We ran DFT (PBE) on NbMoTiVO8 (#8) (remark: doubtful) and found that its average DOS within approximately ±0.4 eV of the Fermi level is 0.431 states/eV per atom, its near-E_F spin polarization is 22.90 % and its highest spin magnetic moment among all atomic sites is 1.224 μB.
When ordered Pt2Si0.5Ge0.5 (#187) (on the lattice of Ni4SiGe) is calculated with DFT (PBEsol), the mean nearest-neighbour (NN) spacing is 2.333 Å and the mean distance between the Pt site and its first-shell neighbors is 2.531 Å.
We ran vdW-DF on Ca2ScNbO6 (P4/mmm) (at 3 GPa) and found that its theoretical energy gap is 1.2 eV.
When Pb2MnHgO4 (#123) (at 5 GPa) is calculated with DFT (PBE), the highest spin magnetic moment among all atomic sites is 2.527 μB.